Computed values

r2SCAN+U run on Cs2Cr(NO3)5 (space group P3221) finished: bulk modulus divided by modulus of rigidity = 2.46, speed of sound (longitudinal) = 2.65 km s⁻¹, shear sound velocity = 1.36 km s⁻¹, mean acoustic wave velocity = 1.52 km s⁻¹, Debye temperature θ_D = 181 K, minimum lattice contribution to the thermal conductivity = 0.48 W m⁻¹ K⁻¹
DFT-r2SCAN run on Pd4Cu4Zn (space group I4/mmm) finished: average volume per atom = 13.2 Å³/atom
r2SCAN + SOC run on CsSiBO4 (space group Pna21) finished: valence-band spin splitting Δ_v = 0.00 meV, conduction-band spin splitting Δ_c = 0.00 meV
DFT-r2SCAN run on Hf2Zn (space group I4/mmm) (remark: metallic, and in good metals electrons carry most of the heat) finished: Wiedemann–Franz electronic thermal conductivity at 300 K = 23 W m⁻¹ K⁻¹, bulk modulus divided by modulus of rigidity = 1.81, speed of sound (longitudinal) = 4.14 km s⁻¹, shear sound velocity = 2.33 km s⁻¹, mean acoustic wave velocity = 2.60 km s⁻¹, Debye temperature θ_D = 287 K, minimum lattice contribution to the thermal conductivity = 0.68 W m⁻¹ K⁻¹
r2SCAN+rVV10 run on CaUI6 (space group C2/c) finished: average volume per atom = 43.6 Å³/atom
r2SCAN+rVV10 run on C18H14N2O4Zn (space group C2/c) finished: elastic tensor component C46 = 0.4 GPa
r2SCAN + SOC run on ordered Mg0.5Hg0.5Se (space group Pmn21) finished: SOC-corrected r2SCAN band gap = 0.88 eV
DFT-r2SCAN run on Ni5S4 (space group I-42m) finished: volume-normalised absorption cross-section of a small spherical particle in water over 400–700 nm = 30 μm²/μm³, volume-normalised absorption cross-section of a small spherical particle in water over 700–1350 nm = 5.7 μm²/μm³